Calculations on NbWCr2N2 (#99) with DFT (PBE) yield a volume per atom of 11 Å³ per atom.